Computed values

rhombohedral CsRb$_2$Ag$_3$As$_2$ (R-3m) by BLYP -> calculated direct gap E$_g$,dir 1.494 eV
ScAgTeSe (P2/m) by DFT-HSE06 -> calculated energy band gap 0.9 eV
rhombohedral CdGd$_3$O (R-3m) by SevenNet-0 (machine-learned potential) -> mean atomic volume 23 Å^3/atom
NaLaTi2O6 (P4/mmm) by DFT-PBEsol -> a-axis length 3.851 Å, lattice constant c 7.793 Å, volumetric mass density 5.082 g/cm^3, average nearest-neighbor distance 2.077 Å
cubic Mg$_4$Hf$_4$Cu$_3$AgAu$_4$ (P-43m) by DFT (LDA) -> electronic density of states near the Fermi level (within about 0.4 eV) 0.472 states/eV per atom
trigonal ZnSbP (P3m1) by DFT (LDA) -> mean atomic volume 19 Å^3/atom
orthorhombic KLaTi$_2$O$_6$ (Amm2), starting from the monoclinic Cm structure by B3LYP -> calculated energy band gap 3.7 eV
Li2RhGa (F-43m) by rev-vdW-DF2 -> lowest zone-centre optic mode frequency (negative when imaginary) 180.5 cm⁻¹